Simulation summary

CuCl(110), top Cu atom (originally bonded to 3 Cl) carrying 1 C2H5 (the surface has 1 Cl fewer), 1.60 nm² cell
functional: r2SCAN+rVV10
remark: the whole slab distorted, so it may not be the real surface
net Bader charge on the Cu atom: 0.52 e
total Bader charge of the ligands: -0.24 e
outward atomic displacement of Cu: 0.01 Å
shortest bond distance from the Cu atom to the surface: 2.33 Å
number of bonds anchoring the copper atom to the surface that remain: 2

zinc-blende AlP [F-43m], Cu on Al's site
functional: r²SCAN
remark: this charge state isn't settled
copper Bader net charge at a total defect charge of +1: 0.41 e
copper Bader net charge at a total defect charge of 0: 0.39 e